compound  space group  theory  lattice constant a [Å]  lattice constant c [Å]  density [g/cm³]  mean distance to the nearest neighbour [Å]
SrAuIn$_2$Ge  #107  r2SCAN  4.553  11.88  7.916  2.813